ZnHgCd3Te5(11-20) [R3m, rhombohedral], 6.9 Å slab
functional: PBE
computed electronic band gap: 1.28 eV